At the r²SCAN level, Sc<sub>5</sub>Co<sub>4</sub>In (P4/mmm, tetragonal) shows an interband ε<sub>2</sub> at 3 eV of 17 and an interband ε<sub>2</sub> at 5 eV of 9.4.

At the r²SCAN level, La<sub>2</sub>Cu<sub>2</sub>Zn<sub>3</sub> (C2/m, monoclinic) shows an interband ε<sub>2</sub> at 0.5 eV of 82, an interband ε<sub>2</sub> at 0.75 eV of 62, an interband ε<sub>2</sub> at 1 eV of 55, an interband ε<sub>2</sub> at 1.25 eV of 40, an interband ε<sub>2</sub> at 1.5 eV of 29 and an interband ε<sub>2</sub> at 2 eV of 21.

At the r²SCAN level, TiNb<sub>6</sub>V (Cmmm, orthorhombic) shows an interband ε<sub>2</sub> at 0.5 eV of 145, an interband ε<sub>2</sub> at 0.75 eV of 70, an interband ε<sub>2</sub> at 1 eV of 42, an interband ε<sub>2</sub> at 1.25 eV of 27, an interband ε<sub>2</sub> at 1.5 eV of 21 and an interband ε<sub>2</sub> at 2 eV of 18.

According to r²SCAN, Ta<sub>3</sub>WMn<sub>4</sub> (Pmmm, orthorhombic) has an interband ε<sub>2</sub> at 0.5 eV of 15, an interband ε<sub>2</sub> at 0.75 eV of 12, an interband ε<sub>2</sub> at 1 eV of 17, an interband ε<sub>2</sub> at 1.25 eV of 22, an interband ε<sub>2</sub> at 1.5 eV of 30 and an interband ε<sub>2</sub> at 2 eV of 36.

At the r²SCAN level, Sr<sub>2</sub>Pd<sub>3</sub>Si<sub>2</sub> (C2/m, monoclinic) shows an interband ε<sub>2</sub> at 3 eV of 10 and an interband ε<sub>2</sub> at 5 eV of 4.7.

According to r2SCAN+rVV10, Bi<sub>3</sub>Sb (R3m, rhombohedral) has an interband ε<sub>2</sub> at 0.5 eV of 105, an interband ε<sub>2</sub> at 0.75 eV of 74, an interband ε<sub>2</sub> at 1 eV of 69, an interband ε<sub>2</sub> at 1.25 eV of 68, an interband ε<sub>2</sub> at 1.5 eV of 62 and an interband ε<sub>2</sub> at 2 eV of 49.

At the r²SCAN level, Ca<sub>3</sub>NiAl<sub>3</sub>Ge<sub>2</sub> (P-62m, hexagonal) shows an interband ε<sub>2</sub> at 3 eV of 15 and an interband ε<sub>2</sub> at 5 eV of 5.7.

At the r²SCAN level, NiRhZnGe (I-4m2, tetragonal) shows an interband ε<sub>2</sub> at 0.5 eV of 43, an interband ε<sub>2</sub> at 0.75 eV of 25, an interband ε<sub>2</sub> at 1 eV of 17, an interband ε<sub>2</sub> at 1.25 eV of 15, an interband ε<sub>2</sub> at 1.5 eV of 13 and an interband ε<sub>2</sub> at 2 eV of 15.